Simulation summary

rhombohedral SrCa2CdO4 (space group R-3m) | HSE06 | calculated electronic band gap: 4.01 eV
trigonal Ge2Te3 (space group P-31m) | HSE06 | formation energy from the elements: -0.03 eV/atom
monoclinic MoOF3 (molybdenum oxytrifluoride) (space group P21/c) | r2SCAN | maximum local moment m_max: 0.39 Bohr magnetons | spontaneous magnetization: 0.00 T | energy of the lowest non-ferromagnetic order relative to the ferromagnetic state: -31 meV per magnetic atom
Cu2BeGeTe4 (space group I-42m), temperature: 300 | Boltzmann equation in r2SCAN | mode-averaged phonon linewidth normalized by frequency at room temperature with the r2SCAN meta-GGA: 1.0 % | proportion of κL due to wave-like phonon tunnelling at room temperature (Boltzmann equation, r2SCAN): 0.60 %
Sc5MoN6 (space group P-1) | r2SCAN | net magnetic moment μ: 0.00 Bohr magnetons per atom
MnNiAl2 (space group P4/mmm) | PBEsol | mean spin polarization of the phonon-limited electrical conductivity: 51 % | maximum spin polarization of the phonon-limited current over all directions: 62 % | absolute value of the average spin polarisation of the phonon-limited current: 51 % | phonon-limited resistivity along the most conductive direction at room temperature: 6.56 uOhm cm
triclinic Na3CoO3 (space group P-1) | r2SCAN | maximum local moment m_max: 2.67 Bohr magnetons | spontaneous magnetization: 0.00 T | energy of the lowest non-ferromagnetic order relative to the ferromagnetic state: -5 meV per magnetic atom
tetragonal Zr2Si (dizirconium silicide) (space group I4/mcm), (001) face | r2SCAN+rVV10 | work function Φ: 4.31 eV
K2B4O7 (space group P-1) | PBE0, of the electrons alone, at long wavelengths | birefringence: 0.031 | RI: 1.520
orthorhombic ordered LiMg0.25Hg0.75 (114) surface (space group Immm) | r2SCAN | work function Φ: 3.68 eV
monoclinic Tl2PbZrS4 (space group C2/c) | r2SCAN | rigidity modulus: 24 GPa | tensile modulus: 61 GPa
monoclinic K2NaMnO4 (space group P21/m) | r2SCAN+U, with HSE06's ε∞ | εs: 7.4
Li2PtGa (space group F-43m) | Eliashberg theory (on r2SCAN's linear response, with PBEsol's spin-orbit correction) | electron–phonon coupling constant times mean square phonon energy (r2SCAN, including any spin–orbit correction): 216 meV² | Allen–Dynes logarithmic average frequency: 13.3 meV
monoclinic ordered In0.5Ga1.5O3 (space group Cm) | r2SCAN | formation energy from the elements: -2.00 eV/atom
Rh2O3(II)-type gallia, temperature: 300, grain: 20, mass of: Ga, mass: 102.9 | Boltzmann equation in r2SCAN, with Ga's mass set to 102.9 | κl,avg (T = 300 K, grain size 20 nm, BTE/r2SCAN, mass of one species altered): 4.06 W/mK
chalcopyrite MgSnP2 | r2SCAN+rVV10 | max. principal κL (300 K, BTE, r2SCAN): 20.27 W/mK